Relaxed structures from a DFT study of Si on N's site in ScAl7N8 (Cm)

They can include metastable forms and reference structures, such as a clean host or a free molecule. Learned potentials proposed many of the starting structures, and made any amorphous part.

A periodic cell (Al28N31Sc4Si, charge -3, net moment 2 μB), relaxed in HSE06 with forces of up to 0.17 eV/Å left:
64
Lattice="-5.0116 6.3218 5.4805 5.0116 6.3218 -5.4805 -5.0257 6.3218 -5.484" pbc="T T T"
Al 0.048 11.017 -8.135
N -0.665 9.479 -7.387
Al -2.439 12.642 -7.377
Al -2.524 9.447 -7.289
N -0.533 12.642 -7.322
Al -0.389 6.32 -5.464
Sc 0.111 9.264 -5.5
Al -4.989 9.536 -5.452
N -3.087 9.482 -5.498
Sc -4.938 12.642 -5.453
N -2.879 12.642 -5.536
Al -4.989 15.748 -5.452
N -3.086 15.802 -5.498
N 2.186 9.581 -5.446
Al -2.392 11.024 -4.652
Al -2.392 14.26 -4.652
N -0.52 11.074 -4.605
Al -2.684 7.888 -4.505
N -5.563 11.024 -4.459
N -5.563 14.26 -4.459
N -0.838 7.833 -4.412
N -5.435 8.088 -4.417
Al 2.731 8.134 -4.391
N -5.435 17.196 -4.417
N -3.027 11.012 -2.883
N -3.026 14.272 -2.883
Al -0.009 4.77 -2.755
Al -0.009 7.87 -2.755
Al 0.052 11.032 -2.827
N 1.918 4.696 -2.668
Al -4.964 7.945 -2.654
N 1.918 7.945 -2.668
N -3.092 4.719 -2.626
N -3.092 7.921 -2.626
Al -4.961 11.068 -2.642
Al -4.961 14.216 -2.642
Al -2.351 12.642 -2.191
N -0.485 12.642 -2.125
N -0.603 6.32 -1.884
N -5.676 9.484 -1.906
N -5.76 12.642 -1.893
Al -2.422 3.114 -1.804
N -0.516 3.155 -1.831
Al -2.491 6.32 -1.802
Al -7.535 9.515 -1.808
Al -2.422 9.526 -1.804
N -0.516 9.486 -1.831
Al -7.631 12.642 -1.83
Al -4.977 6.32 0.011
N -3.026 6.32 0.035
N -2.826 9.381 0.034
Sc -4.901 9.698 -0.019
N -8.129 12.642 -0.002
Si -3.094 12.642 -0.041
Sc -0.421 12.642 -0.034
N -5.531 7.888 0.876
Al -2.415 4.785 0.963
Al -2.415 7.855 0.963
Al -7.695 11.074 0.975
Al -2.281 10.828 1.089
N -5.849 11.129 1.069
N -3.088 4.726 2.731
Al -4.96 7.93 2.654
N -3.088 7.914 2.731

A periodic cell (Al28N31Sc4Si, charge -3), relaxed in DD-RSH-CAM with forces of up to 0.11 eV/Å left:
64
Lattice="-5.0116 6.3218 5.4805 5.0116 6.3218 -5.4805 -5.0257 6.3218 -5.484" pbc="T T T"
Al 0.041 11.012 -8.145
N -0.696 9.492 -7.408
Al -2.45 12.633 -7.376
Al -2.541 9.441 -7.301
N -0.54 12.633 -7.329
Al -2.541 15.824 -7.301
Sc 0.097 9.255 -5.518
N -3.083 9.466 -5.503
N -2.89 12.633 -5.545
N -3.083 15.8 -5.503
Al -4.987 9.525 -5.448
N 2.177 9.579 -5.435
Sc -4.948 12.633 -5.444
Al -4.987 15.741 -5.448
Al -2.395 11.016 -4.665
Al -2.395 14.249 -4.665
N -0.528 11.076 -4.609
Al -2.661 7.877 -4.509
N -5.561 11.008 -4.454
N -5.561 14.258 -4.454
N -0.82 7.811 -4.416
N -5.445 8.068 -4.426
Al 2.723 8.137 -4.396
N -5.445 17.197 -4.426
N -3.015 11.007 -2.904
N -3.014 14.258 -2.904
Al 0.044 11.027 -2.834
N 1.899 4.691 -2.679
Al -0.027 4.756 -2.745
Al -4.971 7.932 -2.664
Al -0.028 7.865 -2.745
N 1.899 7.931 -2.679
N -3.098 4.709 -2.635
N -3.098 7.913 -2.635
Al -4.954 11.046 -2.618
Al -4.954 14.219 -2.618
Al -2.353 12.633 -2.218
N -0.49 12.633 -2.119
N -0.613 6.311 -1.881
N -5.707 9.451 -1.927
N -5.764 12.633 -1.902
Al -2.436 3.094 -1.797
N -0.527 3.137 -1.828
Al -2.497 6.311 -1.8
Al -2.436 9.527 -1.798
N -0.527 9.484 -1.828
Al -7.627 12.633 -1.835
Si -3.06 12.633 -0.06
Al -4.975 6.311 0.008
N -3.019 6.311 0.038
N -2.835 9.365 0.046
Sc -4.915 9.689 -0.038
N -8.143 12.633 -0.003
Al -5.368 12.633 -0.01
Sc -0.372 12.633 -0.036
N -5.539 7.868 0.872
Al -2.411 4.774 0.967
Al -2.411 7.848 0.967
Al -7.673 11.067 0.971
Al -2.289 10.807 1.085
N -5.832 11.133 1.065
Al -4.967 7.917 2.647
N -3.098 4.721 2.729
N -3.098 7.901 2.729
